We ran DFT-r2SCAN on vanadium chromium phosphide (VCrP2) (Pmc2_1, no. 26) and found that its quadrupole coupling size (Cr) is 3.14 MHz and its highest NQR line (Cr) is 1.64 MHz. When the Rh-Au-Ga compound Rh3AuGa2 (P4/mmm, no. 123) is calculated with DFT-r2SCAN, the energy of formation is -0.5 eV per atom. When BaAg2ZrBr8 (P-1) is calculated with r²SCAN+rVV10 shifted to the HSE06 gap, the refractive index at long wavelengths is 2.03, the electronic permittivity is 4.11, the refractive index at 589 nm is 2.13, the birefringence at long wavelengths is 0.076, the birefringence at 589 nm is 0.111 and the Abbe number is 11. When cesium mercury gallium iodide (Cs2HgGaI3) (Immm, no. 71) is calculated with r²SCAN+rVV10, the states at Fermi level with spin-orbit coupling is 0.014 per eV per atom. We ran DFT-r2SCAN on lanthanum cobalt copper carbide (La2CoCuC) (P4/mmm, no. 123) and found that its field gradient Vzz (C) is -2.98 ×10²¹ V/m² and its field gradient's asymmetry (C) is 0.00. We ran r²SCAN+rVV10 on KTaOBr4 (C2) and found that its mean electron mass is 1.80 electron masses. We ran r²SCAN+rVV10 on PtTe2 (platinum ditelluride) (R-3m, no. 166) and found that its absorption of a small sphere in water (400 to 700 nm) is 14 μm²/μm³ and its absorption of a small sphere in water (700 to 1350 nm) is 4.2 μm²/μm³. When the Ag-Au-Zn compound Ag2Au3Zn6 (Cmmm, no. 65) is calculated with DFT-r2SCAN, the width of hyperbolic range is 0.00 eV and the mean interband ε2 from 800 to 2500 nm is 38. We ran r²SCAN+rVV10 on FLa4P3 (Cmmm, no. 65) and found that its reflectance (450 nm) is 27 %, its reflectance (550 nm) is 26 %, its reflectance (633 nm) is 21 % and its reflectance (650 nm) is 19 %. When sodium yttrium manganese selenide (Na2YMnSe4) (P2/m, no. 10) is calculated with DFT-HSE06, the theoretical gap of one spin is 2.67 eV. When C14H18CuIN4S2 (C2/c, no. 15) is calculated with r²SCAN+rVV10, the mean Bader charge (N) is -1.30 e, the mean Bader charge (H) is 0.06 e, the mean Bader charge (Cu) is 0.61 e, the mean Bader charge (C) is 0.28 e, the mean Bader charge (S) is 0.09 e and the mean Bader charge (I) is -0.59 e. We ran DFT-r2SCAN on niobium vanadium boride (NbV2B6) (P6/mmm, no. 191) and found that its absorption of a small sphere in water (400 to 700 nm) is 18 μm²/μm³ and its absorption of a small sphere in water (700 to 1350 nm) is 4.3 μm²/μm³. We ran r²SCAN+U on H4K2Mn3O12P4 (R-3m, no. 166) and found that its distance to the next valence band of its spin is 0.01 eV. We ran r²SCAN+rVV10 shifted to the HSE06 gap on bismuth gallium selenide (BiGaSe3) (Ama2, no. 40) and found that its refractive index at 589 nm (along a) is 3.53, its refractive index at 589 nm (along b) is 3.58 and its refractive index at 589 nm (along c) is 3.44. When PdPtAuAl (P4mm) is calculated with DFT-r2SCAN, the interband ε2 (3 eV) is 8.4 and the interband ε2 (5 eV) is 5.9. We ran DFT-r2SCAN on the Sr-Sc-Pt compound SrScPt2 (R-3m, no. 166) and found that its field gradient Vzz (Sr) is -3.55 ×10²¹ V/m², its field gradient's asymmetry (Sr) is 0.00, its quadrupole coupling size (Sr) is 26.2 MHz, its highest NQR line (Sr) is 4.36 MHz, its field gradient Vzz (Sc) is 6.64 ×10²¹ V/m² and its field gradient's asymmetry (Sc) is 0.00. When Pt5Sb2 (Cmcm) is calculated with DFT-r2SCAN, the energy of formation is -0.3 eV per atom. We ran r²SCAN+rVV10 on nickel rhodium selenide (Ni2RhSe6) (C2/m, no. 12) and found that its volume is 19 Å³ per atom. When the La-Ni-Sn compound La3Ni2Sn4 (C2/m, no. 12) is calculated with DFT-r2SCAN, the absorption of a small sphere in water (400 to 700 nm) is 14 μm²/μm³ and the absorption of a small sphere in water (700 to 1350 nm) is 5.8 μm²/μm³. We ran DFT-r2SCAN on potassium aluminum boride (KAlB14) (Imma, no. 74) and found that its energy above hull is 0.0 meV/atom, its cohesive energy is 5.81 eV/atom and its density is 2.78 g/cm³. We ran DFT-r2SCAN on the V-Mn-Fe compound V2MnFe (P4/mmm, no. 123) and found that its permittivity at 633 nm (ε1) is 5.3 and its permittivity at 633 nm (ε2) is 18. We ran r²SCAN+rVV10 on gold indium telluride (Au2InTe3) (Cc, no. 9) and found that its states at Fermi level with spin-orbit coupling is 0.38 per eV per atom. We ran DFT-r2SCAN on Ca2Pt4Al3Sn (P-4m2) and found that its volume is 20 Å³ per atom. We ran DFT-r2SCAN on the Y-Ag compound Y3Ag2 (I4/mmm, no. 139) and found that its theoretical band gap is 0.0 eV.